Calculated properties

At the HSE06 level, a C(S) center in tungstenite (WS2) (P63/mmc) (remark: a further charge may be stable) shows a highest stable charge of 0.00 e and a lowest stable charge of -1 e.

At the DD-RSH-CAM level, P on Ga's site in zinc-blende GaSb (F-43m) (remark: a charge may not be stable) shows a highest stable charge of 2 e.

At the DD-RSH-CAM level, interstitial Ag in rutile TiO2 (P42/mnm) (remark: a further charge may be stable; a lower state may be missing; this method missed its lab check) shows a highest stable charge of 3 e and a lowest stable charge of 0.00 e.

According to DD-RSH-CAM, a Ru(i) center in alpha-CaF2 (remark: a lower state may be missing; a further charge may be stable; the carriers may be the host's own; a charge may not be stable; this method missed its lab check) has a highest stable charge of 4 e.

According to DD-RSH-CAM, a Pb(Zn) center in ZnO (remark: a further charge may be stable) has a highest stable charge of 2 e and a lowest stable charge of 0.00 e.

According to r2SCAN with HSE06 band edges, a Ga(Ti) center in tetragonal BaTiO3 (remark: the perfect host is probably unstable at 0 K; this method missed its lab check) has a highest stable charge of 1 e and a lowest stable charge of -1 e.

At the r2SCAN with HSE06 band edges level, an As(i) center in B20 RuSi (remark: a lower state may be missing; the guest may have taken a host atom's site; this method missed its lab check) shows a highest stable charge of 1 e.

According to HSE06, a K(C) center in zinc-blende SiC has a highest stable charge of 4 e and a lowest stable charge of 0.00 e.

According to r2SCAN+rVV10 with HSE06 band edges, a Sc(Mo) center in 2H-MoS2 (remark: this method missed its lab check) has a highest stable charge of 0.00 e.

At the DD-RSH-CAM level, a Sb(La) center in rhombohedral LaAlO3 (R-3c) (remark: a further charge may be stable) shows a highest stable charge of 2 e and a lowest stable charge of 0.00 e.

At the r2SCAN with HSE06 band edges level, a Cl(O) center in beta-Ga2O3 (Wyckoff position 4i, 3-fold coordinated by Ga, average bond length 1.91 Å) (remark: a further charge may be stable; this method missed its lab check) shows a highest stable charge of 1 e and a lowest stable charge of 0.00 e.

According to r2SCAN+rVV10 with HSE06 band edges, Hf on Al's site in AlSb (F-43m) (remark: this method missed its lab check) has a highest stable charge of 1 e and a lowest stable charge of -1 e.

At the HSE06 level, As on N's site in Si2ON2 (Cmc21) (remark: a further charge may be stable) shows a highest stable charge of 2 e.

At the r2SCAN with HSE06 band edges level, a Na(Sr) center in cubic SrTiO3 (remark: this method missed its lab check) shows a highest stable charge of 1 e and a lowest stable charge of -1 e.

According to HSE06, a Si(Hf) center in monoclinic HfO2 (P21/c) (remark: the carriers may be the host's own; a charge may not be stable) has a highest stable charge of 4 e.

At the HSE06 level, a Si(i) center in argutite (GeO2) (remark: a further charge may be stable; a lower state may be missing; this method missed its lab check) shows a highest stable charge of 4 e and a lowest stable charge of 0.00 e.

At the r2SCAN with HSE06 band edges level, Sc on Hf's site in HfZrO4 (Cmmm) (remark: a further charge may be stable; this method missed its lab check) shows a highest stable charge of 0.00 e and a lowest stable charge of -1 e.

According to r2SCAN+rVV10 with HSE06 band edges, a N(i) center in cadmoselite (CdSe) (remark: a lower state may be missing) has a highest stable charge of 1 e.

According to DD-RSH-CAM, vanadium replacing Zn in rhombohedral ZnInGaO4 (R3m) (remark: a further charge may be stable; this method missed its lab check) has a highest stable charge of 3 e and a lowest stable charge of 0.00 e.

At the r2SCAN with HSE06 band edges level, Ta on Ti's site in tetragonal PbTiO3 (P4mm) (remark: a further charge may be stable; this method missed its lab check) shows a highest stable charge of 1 e and a lowest stable charge of 0.00 e.

At the DD-RSH-CAM level, interstitial Ta in zinc-blende CdS (F-43m) (remark: a lower state may be missing; a further charge may be stable; this method missed its lab check) shows a highest stable charge of 5 e and a lowest stable charge of 0.00 e.

According to DD-RSH-CAM, a Mg(i) center in monoclinic ordered Ga0.125Al0.875N (Cm) (chemically ordered alloy) (remark: a lower state may be missing; the carriers may be the host's own; a further charge may be stable; this method missed its lab check) has a highest stable charge of 2 e and a lowest stable charge of 0.00 e.

At the DD-RSH-CAM level, a Br(Te) center in rhombohedral GeTe (remark: this method missed its lab check) shows a highest stable charge of 1 e and a lowest stable charge of 0.00 e.

At the HSE06 level, an Y(B) center in hexagonal BN shows a highest stable charge of 1 e and a lowest stable charge of -1 e.

At the DD-RSH-CAM level, Ir on Ga's site in wurtzite GaN (P63mc) shows a highest stable charge of 2 e and a lowest stable charge of -1 e.

According to DD-RSH-CAM, H on Te's site in alpha-As2Te3 (C2/m) (on the 4i site with 3 As neighbours at a mean 2.80 Å) (remark: a lower state may be missing; a charge may not be stable; a further charge may be stable; this method missed its lab check) has a highest stable charge of 1 e and a lowest stable charge of -1 e.

At the DD-RSH-CAM level, interstitial W in GeSi3 (P-4m2) (an ordered alloy) (remark: a lower state may be missing; this method missed its lab check) shows a highest stable charge of 1 e and a lowest stable charge of 0.00 e.

At the DD-RSH-CAM level, interstitial Zn in ZrO2 (P42/nmc) (remark: a further charge may be stable; a lower state may be missing; this method missed its lab check) shows a highest stable charge of 2 e and a lowest stable charge of 0.00 e.

According to HSE06, Ir on Si's site in α-Si3N4 (P31c) (on the 6c site with 4 N neighbours at a mean 1.74 Å) has a highest stable charge of 1 e and a lowest stable charge of -5 e.

At the r2SCAN+rVV10 with HSE06 band edges level, a Mn(i) center in InAs (remark: a lower state may be missing; a further charge may be stable; this method missed its lab check) shows a highest stable charge of 2 e and a lowest stable charge of 1 e.

At the r2SCAN with HSE06 band edges level, an Y(Ta) center in B-Ta2O5 (remark: a further charge may be stable) shows a highest stable charge of 0.00 e and a lowest stable charge of -2 e.

According to r2SCAN with HSE06 band edges, a W(i) center in LiNbO3-type LiTaO3 (remark: a lower state may be missing; a further charge may be stable; the guest may have taken a host atom's site) has a highest stable charge of 6 e.